DFT results

We ran r2SCAN meta-GGA on MgAl$_{3}$ in Cmmm, orthorhombic and found that its density of states within about 0.2 eV of the Fermi energy is 0.346 states/eV per atom.